Computed values

With DFT (PBEsol), we obtain for Ni on Mo's site at the 1/2⟨111⟩ edge dislocation in Mo (Im-3m) (Burgers vector 1/2⟨111⟩, line along ⟨112⟩, glide plane (110), one defect per 7.7 Å of line) (remark: the same calculation in r2SCAN missed its lab check in other metals) a binding energy to the dislocation (positive = attractive) of 1.49 eV.

With HSE06 on r2SCAN geometries, we obtain for interstitial F at the 30° Shockley partial in silicon (Fd3̄m) (Burgers vector 1/6⟨112⟩, line along ⟨110⟩, glide plane (111), core structure: glide set, with its core atoms paired along the line, one defect per 15.4 Å of line) (remark: the same calculation in r2SCAN missed its lab check) a binding energy to the dislocation (positive = attractive) for a mid-gap Fermi level, charge state -1 at the core and +1 in the bulk of 0.77 eV, a dislocation binding energy of the defect with charge +1, positive if attractive of 0.77 eV and a dislocation binding energy of the defect with charge -1, positive if attractive of 1.28 eV.

Calculations on P on Ge's site at the perfect screw dislocation in Ge (Fd-3m) (Burgers vector 1/2⟨110⟩, line along ⟨110⟩, core structure: glide set, reconstructed with a double period, one defect per 16.1 Å of line) with HSE06 on r2SCAN geometries (remark: the same calculation in r2SCAN missed its lab check in Si; the clean core has a lower form, which was corrected for; an electronic state is unsure) yield a dislocation binding energy of the defect with charge +1, positive if attractive of 0.19 eV.

Calculations on the Ga vacancy at the threading edge (a-type) dislocation in GaN (P63mc) (Burgers vector 1/3⟨11-20⟩, line along [0001], glide plane (1-100), core structure: 5/7 ring, one defect per 10.4 Å of line) with r2SCAN meta-GGA (remark: this method missed its lab check in Si) yield a defect–dislocation binding energy (>0 attractive), Fermi level 51% up the band gap, core charge +1, bulk charge -1 of 5.15 eV, a dislocation binding energy of the defect with charge +1, positive if attractive of 6.50 eV, a dislocation binding energy of the defect with charge 0, positive if attractive of 5.35 eV and a dislocation binding energy of the defect with charge -1, positive if attractive of 4.53 eV.

Calculations on Ga on Si's site at the C core of the basal 90° Shockley partial in silicon carbide (P6₃mc) (4H polytype, Burgers vector 1/3⟨1-100⟩, line along ⟨11-20⟩, glide plane (0001), core structure: glide set, with the double-period reconstruction, one defect per 12.3 Å of line) with HSE06 on r2SCAN geometries (remark: the same calculation in r2SCAN missed its lab check in Si) yield a dislocation binding energy of the defect with charge -1, positive if attractive of 0.51 eV and a dislocation binding energy of the defect with charge 0, positive if attractive of 0.96 eV.

Calculations on O on As's site at the Ga core of the 30° Shockley partial in GaAs (F-43m) (Burgers vector 1/6⟨112⟩, line along ⟨110⟩, glide plane (111), core structure: glide set, with its core atoms paired along the line, one defect per 16.0 Å of line) with dielectric-dependent r2SCAN hybrid on r2SCAN geometries (remark: the same calculation in r2SCAN missed its lab check in Si; includes the potential of a charged line, which depends on the cell) yield a dislocation binding energy of the defect with charge +1, positive if attractive of 1.00 eV.

Calculations on Bi on W's site at the 1/2⟨111⟩ screw dislocation in W (Im-3m) (Burgers vector 1/2⟨111⟩, line along ⟨111⟩, one defect per 8.2 Å of line) with DFT (PBEsol) (remark: the same calculation in r2SCAN missed its lab check) yield a binding energy to the dislocation (positive = attractive) of 1.12 eV.

With RPBE on PBEsol geometries, we obtain for interstitial Cl at the prismatic ⟨a⟩ edge dislocation in ruthenium (P6₃/mmc) (slip vector 1/3⟨11-20⟩, slip plane (11̄00), dislocation line parallel to [0001], linear defect density 1 per 8.5 Å) (remark: the same calculation in r2SCAN missed its lab check in other metals) a binding energy to the dislocation (positive = attractive) of 5.04 eV.